Calculated properties

| compound | symmetry | case | functional | remark | result |
|---|---|---|---|---|---|
| MnIr4CuCd2 | P4/mmm | - | DFT (r2SCAN) | - | D(E) averaged from about 0.4 eV below to about 0.4 eV above EF 1.041 states/eV per atom; spin polarisation near the Fermi level -11.09 %; maximum local spin moment 3.797 μ_B |
| HfZrV6Ge4 | Amm2 | -2.4% biaxial strain in the (001) plane | DFT (PBEsol) | doubtful: the average over energy may be far from the value at the Fermi level itself, and can even change the other way | D(E) averaged from about 0.4 eV below to about 0.4 eV above EF 0.533 states/eV per atom |
| Mn5Al6 | Immm | - | HSE03 | - | D(E) averaged from about 0.4 eV below to about 0.4 eV above EF 0.357 states/eV per atom; spin polarisation near the Fermi level -29.16 %; maximum local spin moment 3.475 μ_B |
| Cu9In2Ge | P4/mmm | +2% biaxial strain in the (110) plane | DFT (r2SCAN) | - | D(E) averaged from about 0.4 eV below to about 0.4 eV above EF 0.297 states/eV per atom; strain energy 7.231 meV atom⁻¹; average in-plane stress (tensile positive) 4.169 GPa |
| Sc2Ni8ZnAu | P-4m2 | - | DFT (r2SCAN) | - | D(E) averaged from about 0.4 eV below to about 0.4 eV above EF 0.814 states/eV per atom |
| Ag4Si2TeSe5 | Cm | - | DFT (PBEsol) | - | D(E) averaged from about 0.4 eV below to about 0.4 eV above EF 0.116 states/eV per atom |
| Pb2Ge3HgTe6 | C2/m | - | DFT (PBEsol) | - | D(E) averaged from about 0.4 eV below to about 0.4 eV above EF 0.309 states/eV per atom |
| PtGeF4 | Pmn2_1 | on the lattice of NiGeF4 | DFT (PBEsol) | - | D(E) averaged from about 0.4 eV below to about 0.4 eV above EF 0.451 states/eV per atom |